Computed values

Si-site Sb at the (113) twin boundary in the C54 phase of TiSi2 (A = 0.72 nm² per solute, unit cell set with c > b > a) was studied in GGA-PBEsol (remark: not checked against measurements), where its solute segregation energy to the energetically preferred site from a substitutional site in bulk TiSi2 (negative if bound) equals -0.82 eV.